Q: What does PBE give for a Pt_{Co} center in Al2NiCo (space group P4/mmm, tetragonal) (12.5% Pt-doped)?
A: The DOS within ~0.4 eV of E_F is 0.551 states/eV per atom.

Q: What does PBEsol give for a (110)-oriented chalcopyrite copper indium sulfide surface (d_slab = 3.9 Å)?
A: The E_vac − E_VBM is 5.4 eV.
Experimentally, CuInS2 (I-42d) has an ionisation energy of 5.05 eV.

Q: What does PBEsol give for a film with its surfaces parallel to the (001) planes of MnMgGe (thickness ~13 Å, Cd replacing the outermost Mg atoms)?
A: The net magnetic moment μ is 0.7 μB/atom.

Q: What does r2SCAN give for Sn2Nb (space group Fddd, orthorhombic)?
A: The computed E_g is 0.0 eV.
In the lab, it shows a band gap of 0 eV (a metal, no gap).

Task: estimate the r2SCAN result for a (100)-oriented ordered TiSi0.5Ge0.5 surface (space group Pmn21, orthorhombic) (d_slab = 3.7 Å).
Answer: average nearest-neighbor distance 2.524 Å, z_max − z_min of the slab's atomic positions 2.368 Å and minimum distance between any two atoms 2.464 Å

Q: What does MACE-MPA-0+D3(BJ) (machine-learned potential) give for Ti2ZrHfMg2O10 (space group Cm, monoclinic)?
A: The K_0 is 146 GPa.

Task: estimate the PBE result for Pt4NiPdFeMn (space group Amm2, orthorhombic).
Answer: net magnetic moment μ 1.2 μB/atom

Task: estimate the optB86b-vdW result for the (110) surface of B2 NiAl (space group Pm-3m) (4.0 Å film).
Answer: DOS within ~0.2 eV of E_F 0.752 states/eV per atom

Q: What does r²SCAN+D4 give for the (11-20) surface of Li4CaMgSi2 (space group R3m) (4.5 Å film) (remark: doubtful: it includes the strain energy of another functional's geometry)?
A: The surface energy is 0.7 J/m².

Task: estimate the PBE result for an Al_{W} center in WSiO4 (space group I-4m2, tetragonal) (1 of 4 replaced) (remark: doubtful).
Answer: maximum site-projected spin moment 0.291 Bohr magnetons

Q: What does PET-MAD-S 1.6 (machine-learned potential) give for the (010) surface of NaNO2 (space group Imm2) (8.1 Å film)?
A: The surface energy is 0.4 J/m².

Task: estimate the PBE result for a neutral V_{Hf} center in TiZr2HfN2 (space group Amm2, orthorhombic) (24 atoms/cell).
Answer: mean outward displacement of first-shell atoms from the defect site 0.084 Å and max. displacement of host atoms 0.161 Å

Q: What does HSEsol give for a (0001)-oriented alpha-quartz germanium dioxide surface (d_slab = 11.6 Å)?
A: The E_vac − E_VBM is 9.8 eV.

Task: estimate the PET-OMat-S+D3(BJ) (machine-learned potential) result for a Sn_{As} center (site 5 of 6) in Ga2InAs3 (space group P3m1, trigonal) (1 of 18 replaced).
Answer: substitutional energy 1.4 eV

Task: estimate the PBE+D3 result for a (101)-oriented bismuth oxyselenide surface (space group I4/mmm, tetragonal) (d_slab = 11.1 Å).
Answer: electron affinity χ 3.2 eV

Q: What does r²SCAN+rVV10 give for a (11-20)-oriented Cd2BeMg2Te5 surface (space group R3m, rhombohedral) (d_slab = 9.0 Å)?
A: The computed direct gap E_g,dir is 2.361 eV.